## zinc hexathiohypodiphosphate (Zn$_2$P$_2$S$_6$) (space group C2/m, no. 12), (001) slab, against: water
band alignment (HSE06, as a correction to r2SCAN+rVV10) results
HER driving force of conduction-band electrons at pH 7 from HSE06: 0.69 eV
VBM offset below the O₂/H₂O redox level at pH 7 (HSE06): 1.38 eV
lower of the HER and OER driving forces at pH 7 for the most stable facet (HSE06): 0.69 eV

## (0001) Zn$_2$P$_2$Se$_3$S$_3$ surface (space group R$\bar{3}$, no. 148), against: water
band alignment (HSE06, as a correction to r2SCAN+rVV10) results
HER driving force of conduction-band electrons at pH 7 from HSE06: 0.19 eV
VBM offset below the O₂/H₂O redox level at pH 7 (HSE06): 1.08 eV
lower of the HSE06 driving forces for hydrogen and oxygen evolution at pH 7: 0.19 eV

## (010) BiCdO$_2$I surface (space group Amm2, no. 38), against: water
band alignment (HSE06, as a correction to r2SCAN+rVV10) results
HER driving force of conduction-band electrons at pH 7 from HSE06: 0.85 eV
VBM offset below the O₂/H₂O redox level at pH 7 (HSE06): 0.62 eV
lower of the HSE06 driving forces for hydrogen and oxygen evolution at pH 7: 0.62 eV

## bismuth(III) iodide (BiI$_3$) (space group P$\bar{3}$1m, no. 162), (0001) slab
band alignment (HSE06, as a correction to r2SCAN+rVV10) results
HER driving force of conduction-band electrons at pH 7 from HSE06: 0.19 eV
VBM offset below the O₂/H₂O redox level at pH 7 (HSE06): 1.35 eV
lower of the HSE06 driving forces for hydrogen and oxygen evolution at pH 7: 0.19 eV

## (211) pyrochlore cadmium pyroantimonate surface, against: water
band alignment (HSE06, as a correction to r2SCAN+rVV10) results
HER driving force of conduction-band electrons at pH 7 from HSE06: -1.38 eV
VBM offset below the O₂/H₂O redox level at pH 7 (HSE06): 2.47 eV
lower of the HSE06 driving forces for hydrogen and oxygen evolution at pH 7: -1.38 eV

## CuAlS2 (space group Pmc21), (010) surface, against: water
band alignment (HSE06, as a correction to r2SCAN+rVV10) results
HER driving force of conduction-band electrons at pH 7 from HSE06: 1.33 eV
VBM offset below the O₂/H₂O redox level at pH 7 (HSE06): 0.56 eV
lower of the HER and OER driving forces at pH 7 for the most stable facet (HSE06): 0.56 eV